O_i near the a-Al2O3/a-InGa3Zn2O8 interface, 1.9 Å into the amorphous InGa3Zn2O8 from interface 1, bonded to 2 Ga + 1 Zn at charge +1, bonded to 1 Ga + 1 In + 1 Zn at charge -2 | HISS (remark: one site in one model; a metastable level in HSE06; the glass itself may hold the carrier; the defect moves or rebonds away from this site; its depth differs with its charge; the same calculation in HSE06 missed its lab check) | (0/-1) charge transition level above the VBM of amorphous InGa3Zn2O8: 3.14 eV